Computed values

| crystal | symmetry | case | functional | result | observed |
|---|---|---|---|---|---|
| Sc2SiS | Cmcm | (010)-oriented surface | r²SCAN | work function 3.25 eV | - |
| ScSbO4 | Cmmm | - | HSE06 | net magnetic moment 0.00 μB per atom | - |
| Cs2CO3 | P2_1/c | (100)-oriented surface | r²SCAN+rVV10 | surface energy 0.25 J/m² | - |
| YPd4Si2 | Pnma | (210)-oriented surface | r²SCAN | surface energy 1.39 J/m² | - |
| infinite-layer SrCuO2 | - | element: Cu | PBEsol+U+V (U and V by linear response) | largest moment of an atom by PBEsol+U+V 0.60 μB | - |
| In2SbAs | P-4m2 | - | r²SCAN | density 5.57 g/cm³; energy above competing phases 25 meV/atom; cohesive energy 2.85 eV/atom; states at Fermi level 0.00 per eV per atom | - |
| Ba3In2O5ClF | I4mm | - | HSE06 | calculated band gap 2.82 eV | - |
| BiTeO4 | Cc | - | r²SCAN+rVV10 | shear modulus 43 GPa; Young's modulus 112 GPa | - |
| Ti5Sn2N3 | R-3m | - | r²SCAN+rVV10 | shear modulus 93 GPa; Young's modulus 236 GPa | - |
| Ba24Mn7SbO40 | Imm2 | - | r²SCAN+U | density 5.81 g/cm³; energy above competing phases 63 meV/atom | - |
| ScOsSi | Pnma | - | r²SCAN | density 9.08 g/cm³; energy above competing phases 55 meV/atom; cohesive energy 6.43 eV/atom; states at Fermi level 0.85 per eV per atom | - |
| Mg2As2O7·2H2O | P21/c | - | r²SCAN | density 3.30 g/cm³; energy above competing phases -2 meV/atom; cohesive energy 4.30 eV/atom | MgHAsO4(H2O)0.5 (alloy, monoclinic): density 3.155 g/cm³ (288 K, synthetic, specific gravity) |